LAK run on SrPd6Sb4 (P-6m2), neutral Pd-on-Sb antisite (9-fold site), 33-atom cell finished: DOS within ~0.4 eV of EF = 0.497 states/eV per atom
r2SCAN run on orthorhombic Pd₃Ag₄ (Immm), (010)-oriented surface, t_film = 5.9 Å finished: avg. NN distance rNN = 2.771 angstrom, film thickness measured between the outermost atomic centers = 4.029 angstrom, minimum distance between any two atoms = 2.738 angstrom
r2SCAN run on tetragonal Sr₃Mg₂ (P4/mbm), K_Sr (14-fold site), 1 in every 24 substituted finished: unit-cell edge length a = 9.373 angstrom, cell parameter along the c axis = 4.879 angstrom, average distance from the dopant site to its 14 nearest neighbors = 4.230 angstrom, change in average atomic volume = 0.403 %
HSE06 run on MgTi4O8 (F-43m), (001) surface, 4.2 Å film (remark: doubtful: it includes the strain energy of another functional's geometry) finished: E_surf = 0.65 J/m²
r2SCAN run on tetragonal Ru₂Pt₂NiAl₅ (P4/mmm) finished: unit-cell edge length a = 3.039 angstrom, cell parameter along the c axis = 14.48 angstrom, mass per unit volume = 9.757 g/cm3, avg. NN distance rNN = 2.545 angstrom, minimum distance between any two atoms = 2.517 angstrom
PBEsol run on tetragonal IrIn₂O₆ (P4₂/mnm), (001)-oriented surface, t_film = 9.8 Å (remark: doubtful) finished: E_surf = 1.60 J/m²
PBEsol run on Hf2S (P63/mmc), Mo substituting for Hf, 1 in 16 finished: DOS within ~0.4 eV of EF = 0.572 states/eV per atom
r2SCAN run on orthorhombic In₂CrTeO₈ (Cmmm), (010)-oriented surface, t_film = 3.4 Å finished: magnetic moment per atom = 0.17 μB/atom